Calculated properties

a rhombohedral-stacked MoS2 bilayer in the AbA BcB configuration (strain: +4% biaxial, stacking order: bottom → top, anions: uppercase) was studied in rev-vdW-DF2 with spin-orbit coupling (remark: not checked against measurements), where its energy separation of the two uppermost valence bands at the K point equals 81 meV and its interlayer electrostatic potential difference (top minus bottom, averaged over each layer's atoms) equals -74.4 mV.